Simulation summary

formula	space group	system	method	remark	result
ordered In₀.₅Al₀.₅As₀.₅Sb₀.₅	No. 25	+2.4% biaxial strain in the (001) plane, other dimensions held	PBE	-	mean distance to the nearest neighbour 2.657 Å; shortest distance from As to its first shell of neighbours 2.592 Å; longest distance from As to its first shell of neighbours 2.730 Å
Ru₂NiCo intermetallic	No. 166	-	PBEsol	-	density of states within about 0.2 eV of the Fermi level 1.284 states/eV per atom; mean Fermi velocity 3.491 10⁵ m/s; spin polarisation near the Fermi level -4.29 %; Drude plasma energy (mean over directions) 7.183 eV; Drude plasma energy (in the basal plane) 7.829 eV; Drude plasma energy (along c) 5.676 eV
Ta₄MoC₅ (tantalum molybdenum carbide)	No. 166	-	PBEsol	-	volume 10.8 Å³/atom
ordered Sc₀.₂₅In₀.₂₅Al₀.₅N	No. 156	at 4.5 GPa	r2SCAN	without LO-TO splitting	highest zone-center phonon 798 cm-1